Simulation summary

* C6 Ca3 Mg1 (Pm): PBEsol (remark: doubtful: the cell and its end members may not have kept one structure) energy of mixing from Mg2C3 and Ca2C3 in the Pnnm structure 12.53 meV/atom
* CaMgC3 (Pmn21): PBEsol+D3(BJ) (remark: doubtful: it includes the strain energy of another functional's geometry) energy of mixing from Mg2C3 and Ca2C3 in the Pnnm structure 18.19 meV/atom